Computed values

monoclinic Sn2ReS3Se3 (Cm) by rVV10 -> density of states within about 0.2 eV of the Fermi level 0.404 states/eV per atom